Computed values

* SiH₃SiH₂ on acac-precovered Mo(321) (1.8 acac/nm²), 1.67 nm² cell, acac: acetylacetonate: rev-vdW-DF2 (remark: this method missed its lab check on clean surfaces; an adsorbate has partly split; an adsorbed state may be short-lived; the layer has a lower arrangement that the search missed) formation energy referenced to gas-phase SiH₄ and H₂ -2.41 eV